Simulation summary

| crystal | space group | system | theory | remark | result |
|---|---|---|---|---|---|
| In2GaAlP4 | Pm | - | GFN1-xTB (tight binding) | - | lowest optical phonon frequency at Γ (imaginary shown as negative) 44.95 cm^-1 |
| SrPtSeO6 | P312 | on the lattice of SrPtWO6 | PBE0 | - | calculated minimum vertical band gap 4.247 eV |
| BAsO4 | F-43m | - | DFT (r2SCAN) | without LO-TO splitting | highest phonon wavenumber at q = 0 (without LO–TO splitting) 1219 cm^-1 |
| Cu2CaGeS2Te2 | Fmm2 | - | SevenNet-l3i5 (machine-learned potential) | - | ΔHf -0.57 eV atom⁻¹ |